When the YCuO3(010) surface in #62 (a half layer of Cu termination above O, from the bulk band edges) is calculated with DFT-HSE06, the CBM depth below vacuum is 6.5 eV.
When a S_O center in aragonite-type lead carbonate (4c site (0.1, 0.25, 0.59), most favorable growth conditions for this defect) is calculated with r²SCAN with HSE06 band edges (remark: further charges may be stable), the E_f(q = +1, EF = E_VBM) is -0.38 eV and the E_f(q = 0, EF = E_VBM) is 0.82 eV.
We ran DFT-r2SCAN on the Nb2RhPt(101) surface in #139 (a half layer of Rh termination above Nb) and found that its mean in-plane tensile surface stress is 1.5 N/m.
We ran r²SCAN with HSE06 band edges on an Al_Ti center in hafnium titanate in #88 (at the defect's most favorable μ limit) and found that its E_form (EF at midgap) is -0.17 eV.
When the (103) surface of La2PtO2 in I4/mmm (ending in O over La, from the bulk band edges) is calculated with DFT-HSE06, the valence band maximum below the vacuum level is 3.7 eV.
When Sb2SeS2 in #62 is calculated with r²SCAN+rVV10, the volume per atom is 28 Å^3/atom.
When Te vacancy in CuGaTeS in Cc (in the growth that favours it most) is calculated with r²SCAN with HSE06 band edges (remark: further charges may be stable), the E_f(q = +2, EF = E_VBM) is 1.32 eV, the E_f(q = +1, EF = E_VBM) is 2.17 eV, the E_f(q = 0, EF = E_VBM) is 1.81 eV, the E_f(q = -1, EF = E_VBM) is 3.02 eV, the E_f(q = -2, EF = E_VBM) is 4.06 eV and the E_f(q = -3, EF = E_VBM) is 6.24 eV.
We ran PBE0 on the (Hf_Ge + Va_Ge) complex in hexagonal germanium dioxide (remark: the host may rearrange around Hf_Ge–v_Ge(+2); the host may rearrange around Hf_Ge–v_Ge(+1); a lower state of Hf_Ge–v_Ge(+2) may be missing) and found that its (+2/+1) charge transition level above the VBM is 0.72 eV.